Computed values

Q: What does HSEsol give for intermetallic Nb12CuPb3 (No. 202)?
A: The average DOS within approximately ±0.4 eV of the Fermi level is 1.041 states/eV per atom.

Q: What does SOGGA11 give for Zn substituting for Sb (site 1 of 2) in GeSb2Te4 (R3m) (1 in 8)?
A: The theoretical occupied-unoccupied gap is 0.000 eV.

Q: What does PBEsol+DMFT give for intermetallic Mg4FeRh5 (No. 123)?
A: The max. long-lived d moment (PM state) is 2.863 Bohr magnetons and the largest instantaneous d-shell moment m_inst is 3.010 Bohr magnetons.

Q: What does hybrid DFT (HSE06) give for ordered In0.4Al0.6N (No. 5)?
A: The atomic volume is 12.2 Å³/atom.

Q: What does HSE12s give for the (11-20) facet of vanadium hafnium niobium carbide (VHfNbC3) (No. 156) (d_slab = 4.7 Å)?
A: The theoretical E_g is 0.00 eV.

Q: What does DFT (PBEsol) give for the point defect S(i)⁰ in sodium indium sulfide (Na5InS4) (No. 11) (supercell of 40 atoms)?
A: The theoretical max. energy gap near E_F is 1.651 eV and the theoretical occupied-unoccupied gap is 1.651 eV.

Task: estimate the r2SCAN+SOC result for Ag substituting for Zn in Ti2TaZn6 (P6/mmm) (1 in 18) (remark: doubtful: it includes the strain energy of another functional's geometry).
Answer: ΔE_sub 0.89 eV

Task: estimate the hybrid DFT (HSE06) result for In substituting for Sc (6-fold site) in Sc8C3NS3 (R-3m) (1 in 16).
Answer: ΔE_sub 4.16 eV

Q: What does r2SCAN+SOC give for Ta5Ti2C7 (R-3m)?
A: The average DOS within approximately ±0.4 eV of the Fermi level is 0.287 states/eV per atom.

Task: estimate the SevenNet-l3i5+D3(BJ) (machine-learned potential) result for the point defect Cl(S) (site 2 of 8) in zirconium titanium tin sulfide (ZrTi2SnS8) (No. 156) (sublattice concentration 1/24).
Answer: ΔE_sub -0.71 eV

Q: What does rev-vdW-DF2 give for the point defect Ge(Nb) in 2H-NbS2 (sublattice concentration 1/8) (remark: doubtful: it includes the strain energy of another functional's geometry)?
A: The ΔE_sub is 4.46 eV.

Task: estimate the MACE-MPA-0 (machine-learned potential) result for intermetallic V12Ir3Rh (No. 202).
Answer: S-wave velocity of the polycrystalline material 3.133 km s⁻¹ and elastic Debye temperature θ_D 438.5 K

Q: What does mBEEF give for the point defect Cu(Fe) in potassium iron arsenide (KFeAs) (No. 129) (sublattice concentration 1/8) (remark: doubtful: it includes the strain energy of another functional's geometry)?
A: The ΔE_sub is -1.42 eV.

Q: What does r2SCAN+rVV10 give for the point defect Nb(i)⁰ in niobium telluride (NbTe5) (No. 63) (supercell of 36 atoms)?
A: The average DOS within approximately ±0.4 eV of the Fermi level is 0.329 states/eV per atom.

Task: estimate the HSEsol result for TaRuRh2 (Cmcm).
Answer: average DOS within approximately ±0.4 eV of the Fermi level 0.500 states/eV per atom and energy relative to the composition-weighted average of TaRh3 and TaRu3 in their P63/mmc forms -34.08 meV/atom

Q: What does DFT (r2SCAN) give for the point defect Ta(Ti) (site 2 of 2) in TiSi3C4 (No. 156) (dopant: Ta, 12.5%)?
A: The lattice constant a is 3.129 Å, the lattice constant c is 20.82 Å, the average bond length at the dopant site (4 nearest neighbors) is 2.019 Å and the relative change in mean atomic volume is 0.408 %.

Q: What does DFT (PBEsol) give for the (11-20) facet of manganese nitride (Mn3N) (No. 187) (d_slab = 7.7 Å) (remark: doubtful)?
A: The specific surface energy is 3.65 J/m².

Q: What does DFT (PBEsol) give for the point defect P(Ni)⁰ in yttrium nickel phosphide (YNiP) (No. 194) (supercell of 36 atoms)?
A: The average DOS within approximately ±0.4 eV of the Fermi level is 0.505 states/eV per atom.

Task: estimate the DFT (PBEsol) result for the point defect As(Sn) in iron thallium tin oxide (Fe2TlSnO6) (No. 146) (sublattice concentration 1/4).
Answer: average DOS within approximately ±0.4 eV of the Fermi level 0.473 states/eV per atom, degree of spin polarisation around E_F -15.46 %, total magnetization of the cell 2.038 Bohr magnetons and maximum site-projected spin moment 3.550 Bohr magnetons

Q: What does MACE-MPA-0 (machine-learned potential) give for HfLi2Au2Hg (Cm) (remark: doubtful: it relaxed to a cell whose proportions differ from the given one's by over 8%)?
A: The atomic volume is 18.7 Å³/atom.

Q: What does DFT (PBEsol) give for a slab cut parallel to the (010) plane of Ga (approximately 12 Å thick, with Al on the outermost Ga sites)?
A: The E_vac − E_F is 4.32 eV.

Task: estimate the HSEsol result for the point defect Sb(Al) in γ′-AlNi3 (No. 221) (sublattice concentration 1/8) (remark: doubtful).
Answer: total magnetization of the cell 10.46 Bohr magnetons

Q: What does DFT (PBEsol) give for the point defect Sb(Se) in ordered BaSe0.25Te0.75 (No. 65) (sublattice concentration 1/4)?
A: The ΔE_sub is 2.91 eV.

Q: What does MS0 give for the point defect V(Se)⁰ in As3Se2 (No. 166) (supercell of 35 atoms)?
A: The average DOS within approximately ±0.4 eV of the Fermi level is 0.337 states/eV per atom.